crystal & symmetry & case & theory & remark & heat of formation [eV per atom] \\
\hline
HfTiV2Ge2 & Cmcm & - & PBEsol & - & -0.6 \\
NaAu3MnTe4 & P-43m & - & PBEsol & - & -0.1 \\
Ti3FeS6 & R-3 & - & mBEEF & doubtful: it includes the strain energy of another functional's geometry & -1.2 \\
CsMg3ZnSbAs2 & Pmm2 & - & PET-OMat-S (machine-learned potential) & - & -0.5 \\
MgFe2B2 & I4/mmm & - & MACE-MPA-0 (machine-learned potential) & not the ground state & -0.2 \\
Na3NiO2 & P42/mnm & moments aligned ferromagnetically & PBEsol & - & -1.1 \\
SnSbAs2 & R3m & - & HSE06 & doubtful: it includes the strain energy of another functional's geometry & 0.1 \\
SbAl7As8 & Pmm2 & - & r²SCAN & - & -0.4 \\
RhCo6Pd & P-6m2 & - & vdW-DF2 & - & 0.0 \\
PuTe & Pm-3m & - & SevenNet-l3i5 (machine-learned potential) & - & -1.2 \\
Pd2Te & P63/mmc & - & r²SCAN & - & -0.3 \\
BaSeF6 & C2 & - & r²SCAN & doubtful: it includes the strain energy of another functional's geometry & -2.7 \\
SrCd2Au2Al2 & R-3m & - & TPSS & - & -0.3 \\
SnMoGe2 & Pmc21 & - & mBEEF & doubtful: it includes the strain energy of another functional's geometry & 0.3 \\
Ti2Nb2C3 & R-3m & - & PET-OMat-S (machine-learned potential) & - & -0.6 \\
C7H7IN2O & P-1 & - & r2SCAN+D3(BJ) & - & -0.2 \\